First-principles data

Within a constant relaxation time in r²SCAN with spin-orbit coupling, orthorhombic CsPbBi (#44) is found to have a Seebeck coefficient S at 600 K and zero doping of -117 μV K⁻¹, a Seebeck coefficient at 600 K and an electron concentration of 10²⁰ cm⁻³ in the constant relaxation time approximation of -213 μV K⁻¹ and a S (p-type, 10²⁰ cm⁻³, 600 K, constant τ) of 249 μV K⁻¹. Within Boltzmann transport at a constant relaxation time (r²SCAN's bands fitted to HSE06's, with spin-orbit coupling), CuScTe2 (P3m1) (temperature: 600, bands: hse06) is found to have a Seebeck coefficient S at 600 K and zero doping of 165 μV K⁻¹.